Computed values

Formula  Theory  F-H bond length in the transition state (breaking bond) [Å]  Absolute value of the transition-state imaginary frequency, frozen slab [cm⁻¹]  Q_ads^TS (Bader, net) [e]  ΔZPE‡ (forward) [eV]
elementary step *HF → *F + *H on the Co/Si-terminated (110) surface of CoSi2  rev-vdW-DF2  1.15  776  -0.37  -0.12